| Crystal | Symmetry | Case | Method | Remark | Surface energy γ [J/m2] |
|---|---|---|---|---|---|
| monoclinic Ba2CN2Br2(010) | C2/m | slab thickness = 9.2 Å | r²SCAN+SOC | - | 0.35 |
| orthorhombic MgCd2SSe2(100) | Cmc21 | slab thickness = 6.3 Å | r²SCAN+D4 | doubtful: it includes the strain energy of another functional's geometry | 0.48 |
| orthorhombic V3Cu(010) | Cmmm | slab thickness = 9.7 Å | rMS-RPBEl | doubtful: it includes the strain energy of another functional's geometry | 2.38 |
| tetragonal Pd2Te(001) | I4/mmm | slab thickness = 16.5 Å | DFT-HSE06 | doubtful: it includes the strain energy of another functional's geometry | 1.03 |
| rhombohedral Sc4PtCu2Ga(10-10) | R-3m | slab thickness = 6.6 Å | PET-OMAD-S (machine-learned potential) | - | 1.52 |
| In2AlAs2Sb | I-4m2 | (100) surface, 4.3 Å film | DFT-r2SCAN | - | 0.48 |
| cubic AcSCl(110) | F-43m | slab thickness = 7.4 Å | DFT-PBEsol | - | 0.54 |
| Fe2PtPd | P4/mmm | (110) surface, 5.7 Å film | DFT-HSE06 | doubtful: it includes the strain energy of another functional's geometry | 1.78 |
| tetragonal Ag8Sn(001) | I4/mmm | slab thickness = 4.1 Å | DFT-PBEsol | - | 1.05 |
| tetragonal PrSF(100) | P4/nmm | slab thickness = 3.9 Å | DFT-r2SCAN | doubtful: it includes the strain energy of another functional's geometry | 0.61 |
| tetragonal Sc2Cu2Bi(101) | P4/mbm | slab thickness = 8.4 Å | r²SCAN+SOC | doubtful: it includes the strain energy of another functional's geometry | 1.25 |
| tetragonal Au4Al(101) | I4/m | slab thickness = 11.6 Å | DFT-PBEsol | - | 1.23 |
| monoclinic Pb4SnSe2Te3(010) | C2/m | slab thickness = 4.4 Å | DFT-r2SCAN | - | 0.19 |
| hexagonal RuCu(11-20) | P-6m2 | slab thickness = 7.8 Å | DFT-PBEsol | - | 2.43 |
| trigonal MgAu2AgAl2(10-10) | P-3m1 | slab thickness = 11.6 Å | DFT-HSE06 | doubtful: it includes the strain energy of another functional's geometry | 1.19 |
| monoclinic ordered Cd0.4Zn0.6S(100) | C2 | slab thickness = 13.2 Å | PBEsol+D3(BJ) | doubtful: it includes the strain energy of another functional's geometry | 1.22 |
| trigonal La2LuScO6(11-20) | P3m1 | slab thickness = 5.6 Å | r²SCAN+rVV10 | - | 1.36 |
| tetragonal ordered Hg0.5Zn0.5Se(110) | I-42d | slab thickness = 10.4 Å | DFT-PBEsol | - | 0.30 |
| Nb2S | P4/nmm | (100) surface, 6.7 Å film | DFT-r2SCAN | - | 2.03 |
| monoclinic RaS2(010) | C2/c | slab thickness = 4.8 Å | DFT-PBEsol | - | 0.42 |
| Y2Al | Pnma | (010) surface, 10.1 Å film | BEEF-vdW | - | 1.21 |
| tetragonal ordered Rb0.5Li0.5Cl(100) | P4/nmm | slab thickness = 4.7 Å | WC | doubtful: it includes the strain energy of another functional's geometry | 0.28 |
| MgCu5 | C2/m | (100) surface, 15.5 Å film | DFT-r2SCAN | - | 1.75 |
| trigonal ordered Hg0.5Zn0.5S0.75Te0.25(11-20) | P3m1 | slab thickness = 4.0 Å | DFT (LDA) | doubtful: it includes the strain energy of another functional's geometry | 0.22 |
| tetragonal Zr4WZn3(110) | P4/mmm | slab thickness = 11.8 Å | HSEsol | doubtful: it includes the strain energy of another functional's geometry | 2.11 |
| tetragonal americium oxychloride(101) | P4/nmm | slab thickness = 13.6 Å | DFT-HSE06 | doubtful: it includes the strain energy of another functional's geometry | 0.74 |
| cubic NaCdAs(110) | F-43m | slab thickness = 4.6 Å | DFT-PBEsol | - | 0.33 |
| Mg3Y3PtPd2 | P-62m | (10-10) surface, 6.3 Å film | DFT-r2SCAN | - | 1.21 |
| tetragonal ordered CdSn0.5Ge0.5As2(100) | I-4 | slab thickness = 15.1 Å | DFT-PBEsol | - | 0.61 |
| Ti6Ta2Mo | P-3 | (11-20) surface, 11.8 Å film | EAM (force field) | doubtful | 1.60 |
| hexagonal SrAu2In(10-10) | P63/mmc | slab thickness = 4.1 Å | r²SCAN+SOC | doubtful: it includes the strain energy of another functional's geometry | 0.95 |
| Ba2TbSbO6 | Fm-3m | (110) surface, 8.9 Å film | DFT-PBEsol | - | 1.41 |